Calculated properties

Task: estimate the r2SCAN result for monoclinic RbKH₄N₂ (Pm) (+1.5% uniaxial strain along [100], other dimensions held).
Answer: elastic strain energy 0.117 meV per atom and uniaxial stress (tension positive) 0.485 GPa

Task: estimate the MACE-MPA-0 (machine-learned potential) result for orthorhombic Zr₂Nb₃CN₄ (Immm) (-3% biaxial strain in the (001) plane, other dimensions held).
Answer: elastic strain energy 49.37 meV per atom and average in-plane stress (σxx + σyy)/2 (tensile > 0) -24.48 GPa

Task: estimate the r2SCAN result for tetragonal ordered Ge₀.₅Si₀.₅O₂ (I4̄) (-2.4% biaxial strain in the (110) plane).
Answer: elastic strain energy 4.827 meV per atom and average in-plane stress (σxx + σyy)/2 (tensile > 0) -1.835 GPa

Q: What does MACE-MPA-0 (machine-learned potential) give for rhombohedral ordered Ge₀.₄Si₀.₆ (R3m) (+2.4% biaxial strain in the (0001) plane)?
A: The elastic strain energy is 13.22 meV per atom and the average in-plane stress (σxx + σyy)/2 (tensile > 0) is 3.921 GPa.

Task: estimate the PET-OMAD-S (machine-learned potential) result for tetragonal TiNbCuRuAl₄ (P4̄m2) (-1.5% uniaxial strain along [100]).
Answer: elastic strain energy 0.609 meV per atom and uniaxial stress (tension positive) -0.672 GPa

Task: estimate the MACE-MPA-0 (machine-learned potential) result for WMoO6 (P4mm) (+0.8% uniaxial strain along [100]).
Answer: elastic strain energy 0.535 meV per atom and uniaxial stress (tension positive) 1.480 GPa

Task: estimate the r2SCAN+SOC result for scheelite-type AgTcO₄ (I4₁/a) (+1% uniaxial strain along [001]).
Answer: elastic strain energy 0.124 meV per atom and uniaxial stress (tension positive) 0.285 GPa

Q: What does CHGNet 0.3.0 (machine-learned potential) give for rhombohedral ordered ZnSe₀.₅Te₀.₅ (R3m) (+2% uniaxial strain along [0001], other dimensions held)?
A: The elastic strain energy is 2.215 meV per atom and the uniaxial stress (tension positive) is 1.431 GPa.

Task: estimate the PBE result for orthorhombic ordered Mg₀.₅Zn₀.₅O (Pmn2₁) (-0.8% biaxial strain in the (001) plane).
Answer: elastic strain energy 1.089 meV per atom and average in-plane stress (σxx + σyy)/2 (tensile > 0) -1.656 GPa

Q: What does PET-OMAD-S (machine-learned potential) give for GeSi2N4 (Pm) (+1% uniaxial strain along [010])?
A: The elastic strain energy is 1.368 meV per atom and the uniaxial stress (tension positive) is 3.983 GPa.

Q: What does GFN1-xTB (tight binding) give for pseudobrookite MgTi₂O₅ (+2% biaxial strain in the (001) plane)?
A: The elastic strain energy is 6.484 meV per atom and the average in-plane stress (σxx + σyy)/2 (tensile > 0) is 5.053 GPa.

Q: What does PET-OMat-S (machine-learned potential) give for InGaAl2N4 (P-42m) (-2% uniaxial strain along [100])?
A: The elastic strain energy is 2.345 meV per atom and the uniaxial stress (tension positive) is -3.025 GPa.

Q: What does PET-OMAD-S (machine-learned potential) give for Ba2YNbO6 (Fm-3m) (-1% biaxial strain in the (111) plane)?
A: The elastic strain energy is 2.233 meV per atom and the average in-plane stress (σxx + σyy)/2 (tensile > 0) is -2.403 GPa.

Q: What does GFN1-xTB (tight binding) give for rhombohedral ordered Si₀.₅Ge₀.₅ (R3̄m) (+1% uniaxial strain along [11-20])?
A: The elastic strain energy is 0.712 meV per atom and the uniaxial stress (tension positive) is 1.002 GPa.

Q: What does LDA give for PtS2 (P-3m1) (-1% biaxial strain in the (0001) plane)?
A: The elastic strain energy is 2.665 meV per atom and the average in-plane stress (σxx + σyy)/2 (tensile > 0) is -2.559 GPa.

Q: What does PBE+rVV10L give for trigonal ordered Ge₀.₃₇₅Si₀.₆₂₅ (P3m1) (-3% biaxial strain in the (0001) plane)?
A: The elastic strain energy is 25.91 meV per atom and the average in-plane stress (σxx + σyy)/2 (tensile > 0) is -6.648 GPa.

Q: What does SevenNet-l3i5 (machine-learned potential) give for tetragonal HfSnSi₂O₈ (I4̄m2) (+2% biaxial strain in the (110) plane)?
A: The elastic strain energy is 8.075 meV per atom and the average in-plane stress (σxx + σyy)/2 (tensile > 0) is 5.812 GPa.

Q: What does PET-OMat-S+D3(BJ) (machine-learned potential) give for BiTe (P-3m1) (+2.4% biaxial strain in the (0001) plane)?
A: The elastic strain energy is 5.878 meV per atom and the average in-plane stress (σxx + σyy)/2 (tensile > 0) is 1.136 GPa.

Task: estimate the PBE result for rhombohedral BaTiO3 (R3m) (+3% biaxial strain in the (0001) plane) (remark: doubtful).
Answer: elastic strain energy 18.06 meV per atom

Q: What does PET-MAD-S 1.6 (machine-learned potential) give for hexagonal Ba₂PtAuAs₂ (P6̄m2) (-0.75% biaxial strain in the (11-20) plane)?
A: The elastic strain energy is 0.907 meV per atom and the average in-plane stress (σxx + σyy)/2 (tensile > 0) is -0.756 GPa.

Q: What does PET-MAD-S 1.6 (machine-learned potential) give for tetragonal Sr₂AlTaO₆ (P4/mmm) (+1% biaxial strain in the (001) plane)?
A: The elastic strain energy is 2.734 meV per atom and the average in-plane stress (σxx + σyy)/2 (tensile > 0) is 3.590 GPa.

Q: What does PBE+D3 give for tetragonal Ba₂HgZnO₄ (P4/mmm) (+1% biaxial strain in the (001) plane)?
A: The elastic strain energy is 1.946 meV per atom and the average in-plane stress (σxx + σyy)/2 (tensile > 0) is 1.585 GPa.

Q: What does CHGNet 0.3.0 (machine-learned potential) give for bcc Fe (-1.2% uniaxial strain along [001])?
A: The elastic strain energy is -0.020 meV per atom and the uniaxial stress (tension positive) is -0.043 GPa.

Q: What does GFN1-xTB (tight binding) give for wurtzite GaP (P6₃mc) (+2% biaxial strain in the (10-10) plane, other dimensions held)?
A: The elastic strain energy is 8.943 meV per atom and the average in-plane stress (σxx + σyy)/2 (tensile > 0) is 3.037 GPa.